Simulation summary

At the AM05 level, a neutral Sr vacancy in Sr2Au3Zn4Al (P-4m2) (30-atom cell, from the pure elements) (remark: doubtful: it includes the strain energy of another functional's geometry) shows an energy of formation of 3.71 eV.
According to r²SCAN, a neutral missing hafnium atom (site 1 of 3) in Hf3Ti2NbO10 (Cm) (vs. pure elements, 48 atoms/cell) (remark: doubtful) has an energy of formation of 2.29 eV.
At the r2SCAN+D3(BJ)-ATM level, a neutral missing scandium atom in BaScAsO5 (C2/c) (vs. pure elements, 32 atoms/cell) shows an energy of formation of 13.01 eV.
At the SCAN+rVV10 level, neutral hydrogen at an interstitial site in BaV2F6 (P-31m) (vs. pure elements, 27 atoms/cell) (remark: not the ground state; doubtful: it includes the strain energy of another functional's geometry) shows an energy of formation of 0.75 eV.
According to GGA-PBEsol, neutral oxygen at an interstitial site in Ca6Pt5Au (Immm) (vs. pure elements, 24 atoms/cell) has an energy of formation of -2.75 eV.
According to r2SCAN+rVV10, neutral nitrogen at an interstitial site in Sc4ZrCu (P4/mmm) (vs. pure elements, 24 atoms/cell) has an energy of formation of -4.32 eV.
At the r2SCAN+SOC level, a neutral P vacancy (site 1 of 3) in La2Ir3NiP4 (P-4m2) (40-atom cell, from the pure elements) shows an energy of formation of 2.19 eV.
According to r²SCAN, a neutral missing cobalt atom in Sc3CoIn2 (P4/mmm) (vs. pure elements, 24 atoms/cell) has an energy of formation of 1.54 eV.
According to HSE, a neutral O vacancy (site 2 of 2) in LiCO2 (P21/c) (32-atom cell, from the pure elements) (remark: doubtful: it includes the strain energy of another functional's geometry) has an energy of formation of 5.34 eV.
At the SevenNet-l3i5 (machine-learned potential) level, a neutral missing gold atom (next to 10 Au and 2 Ca) in CaAu7 (Fm-3m) (Au-rich case, periodic cell with 32 atoms) shows an energy of formation of 0.35 eV.
According to MACE-MPA-0 (machine-learned potential), a neutral missing barium atom (20-fold site) in Ba3Rh7B2 (C2/m) (vs. pure elements, 36 atoms/cell) has an energy of formation of 2.12 eV.
At the MACE-MPA-0 (machine-learned potential) level, a neutral silver self-interstitial in Rb2PdAgF6 (I4/mmm) (vs. pure elements, 30 atoms/cell) shows an energy of formation of 1.91 eV.
According to optB86b-vdW, a neutral bromine-on-chlorine antisite defect in Rb2HfClBr5 (I4mm) (vs. pure elements, 36 atoms/cell) (remark: doubtful: it includes the strain energy of another functional's geometry) has an energy of formation of 0.36 eV.
At the PET-MAD-S 1.6 (machine-learned potential) level, a neutral missing scandium atom (next to 12 Al and 4 Sc) in LaSc3Al8 (Cm) (vs. pure elements, 36 atoms/cell) shows an energy of formation of 2.51 eV.
At the r²SCAN level, a neutral platinum-on-scandium antisite defect in Sc3PtGa5 (P-62m) (vs. pure elements, 27 atoms/cell) shows an energy of formation of 2.21 eV.
According to GAM, neutral boron at an interstitial site in CoNi7 (Fm-3m) (Ni-rich case, periodic cell with 32 atoms) (remark: doubtful: it includes the strain energy of another functional's geometry) has an energy of formation of 1.17 eV.